1. Zr2Ir3CuSi4 in P-4m2, (001) plane strained biaxially by +2%: PBEsol (remark: doubtful) energy relative to the unstrained structure 4.235 meV atom⁻¹
2. YPd2Al in P6_3/mmc, +2% (0001) biaxial strain, out-of-plane dimension fixed: PET-OMAD-S (machine-learned potential) energy relative to the unstrained structure 11.34 meV atom⁻¹, mean in-plane normal stress in the tension-positive convention 4.738 GPa
3. GaB3N2P2, two-dimensional (2D) nanosheet, -2% in-plane uniaxial strain perpendicular to the shortest lattice vector: PBEsol energy relative to the unstrained structure 5.112 meV atom⁻¹, 2D uniaxial stress σ (positive in tension) -4.014 N/m
4. chalcopyrite CdSnAs2 in I-42d, (110) plane strained biaxially by +0.75%: r2SCAN energy relative to the unstrained structure 0.909 meV atom⁻¹, mean in-plane normal stress in the tension-positive convention 0.768 GPa
5. AlSe, two-dimensional (2D) nanosheet, +2% in-plane biaxial strain: PBEsol energy relative to the unstrained structure 6.223 meV atom⁻¹, average in-plane stress (tensile positive) 1.731 N/m
6. Ga7P4Sb3 in R3m, (11-20) plane strained biaxially by -0.75%: r2SCAN energy relative to the unstrained structure 1.248 meV atom⁻¹, mean in-plane normal stress in the tension-positive convention -1.088 GPa
7. Cs2SiH6 in Fm-3m, +1% uniaxial deformation along [001]: LDA energy relative to the unstrained structure 0.089 meV atom⁻¹, uniaxial normal stress (compression negative) 0.233 GPa
8. Fe3Al in Fm-3m, uniaxial [111] strain of -3.6%, laterally clamped: PET-OMat-S (machine-learned potential) energy relative to the unstrained structure 15.50 meV atom⁻¹, uniaxial normal stress (compression negative) -12.20 GPa